First-principles data

Crystal & Space group & Theory & Formation energy from the elements [eV atom⁻¹] \\
\hline
Cs2MnTaS4 & No. 70 & r²SCAN+rVV10 & -1.34 \\